half-Heusler MnNiSb (space group F-43m)
functional: r2SCAN+rVV10
density: 7.75 g/cm³
cohesive energy: 4.10 eV/atom
states at Fermi level: 0.284 per eV per atom
expt.: density 7530 kg/m³, or 7.53 g/cm³ (C1_b half-Heusler)

Ta3VOs2Ge3 (space group Amm2)
functional: DFT (r2SCAN)
volume: 15.3 Å³/atom

Re2Ir (space group Pnma)
functional: DFT (r2SCAN)
energy of formation: -0.24 eV/atom

NaPb2RbSe3 (space group P-1, no. 2)
functional: DFT-PBEsol
net moment: 0.00 μB/atom

SrP (space group P-62m)
functional: r2SCAN+rVV10
density: 3.50 g/cm³
energy above competing phases: -19 meV/atom
cohesive energy: 4.00 eV/atom

MnO6SbSr2 (space group I4/mmm, no. 139)
functional: DFT (r2SCAN)
energy of formation: -2.47 eV/atom

Hf3PtSb3Zr2 (space group P6_3/mcm, no. 193)
functional: r2SCAN+rVV10
energy of formation: -0.81 eV/atom

ordered InSb0.25As0.75 (space group I-42m, no. 121)
functional: DFT (r2SCAN)
net moment: 0.00 μB/atom

CrO6RuSr2 (space group R-3, no. 148), double counting: following, kelvin: 600
functional: PBEsol+DMFT at 600 K
magnetic ions' share of the states at the poorer edge of that gap: 43 %

ClLu3Se4 (space group Cc, no. 9)
functional: DFT-PBE
density: 6.49 g/cm³
energy above competing phases: 71 meV/atom
cohesive energy: 4.87 eV/atom

SiC2F5 (space group P1)
functional: r2SCAN+rVV10
volume: 13.4 Å³/atom

B6GdV2 (space group Immm, no. 71)
functional: DFT-PBE
calculated band gap: 0.00 eV

ordered Cs0.5K0.5Cl (space group I4_1/amd, no. 141)
functional: r2SCAN+rVV10
net moment: 0.00 μB/atom

AsBaFZn (space group P4/nmm, no. 129), start: HSE06
functional: derived from G0W0@HSE06
widening of HSE06's gap by G0W0: 0.56 eV

BeO3Si (space group P4_122, no. 91)
functional: DD-r2SCANH
excess of the least direct gap over the band gap by DD-r2SCANH: 0.00 eV

MgCoCrO4 (space group Imma)
functional: r2SCAN+U
net moment: 0.00 μB/atom